interstitial H in amorphous In-Ga-Zn-O with an In:Ga:Zn atomic ratio of 1:1:4, EF − E_CBM = 0, Δμ = 0 with respect to ½H2
functional: HISS
remark: a learned potential made the glass; not checked against measurements
standard deviation over samples of the formation energy at the most stable site, charge +1: 0.20 eV